DFT results

Task: estimate the r2SCAN result for the fcc Cu Σ11 (332)[11̄0] symmetric tilt GB with F at the boundary (0.83 solute atoms/nm²) (remark: this method missed its lab check).
Answer: minimum segregation energy over all sites, relative to the most stable bulk Cu site (negative if bound) -0.84 eV